At the PBE level, Sc2InGaO6 (P1) (P1 site ordering, fraction of unlike pairs = 50%) shows a theoretical density of 4.945 g/cm³, a mean nearest-neighbor separation of 1.995 Å, a lattice constant a of 5.987 Å, a length of lattice vector b of 6.414 Å and a cell parameter along the c axis of 7.315 Å.